First-principles data

When ZnSi2CN2 [I-4m2] is calculated with r2SCAN meta-GGA, the electronic permittivity by r2SCAN is 5.35.